Simulation summary

| Crystal | Case | Method | Remark | NQCC C_Q for ¹⁷O [MHz] |
|---|---|---|---|---|
| amorphous InGaZnO4 cooled from the melt at 270 K/ps | O atom (bonded to 2 Ga and 1 Zn; 3.35 Å from the defect) at an O vacancy holding one H (charge +1; as H on metal; the missing O was bonded to 1 In and 3 Zn; nearest metals Zn at 1.9 Å, Zn at 1.9 Å, Zn at 2.3 Å, In at 2.4 Å and Ga at 3.6 Å) | HSE06 on r2SCAN geometries | such values missed their lab check; a learned potential made the glass | 5.48 |